We ran r2SCAN ΔSCF on r2SCAN+rVV10 geometries on a Br atom (bonded to 2 Ti of the surface) of adsorbed atomic Br on bare C54-TiSi2(001) (coverage 0.64 per nm²) (remark: its lab check passed, but had no case like this; the thin slab distorts; the surface is metastable, as it has a lower form; includes a rearrangement of the slab; a bond of the surface opens) and found that its BE(Br 3d5/2) relative to the Fermi edge with single-line experimental calibration is 69.10 eV.